formula & case & theory & remark & vertical ionization energy from occupied level 13 (counted from the HOMO, degenerate levels as one) [eV] & vertical ionization energy from occupied level 14 (counted from the HOMO, degenerate levels as one) [eV] & vertical ionization energy from occupied level 15 (counted from the HOMO, degenerate levels as one) [eV] \\
\hline
gaseous BH2(NMe3) & name: dihydrido(trimethylamine)boron & G0W0@ωB97X-D3(BJ)//ωB97X-D3(BJ) & not checked against measurements & 21.2 & 23.9 & 30.2 \\